zinc-blende SiGe (F-43m), vacancy of Ge, an ordered alloy, charge -1, spin 1/2, about Cs symmetry, nucleus: Ge with 4 Si at 2.40 to 2.42 Å, 6.26 Å from the atom with the most spin
functional: DD-PBE0 on HSE06 geometries
remark: a lower, rearranged state exists; the state is in doubt; the ground state is unsure
Voronoi atomic spin population ρ: 0.014 electrons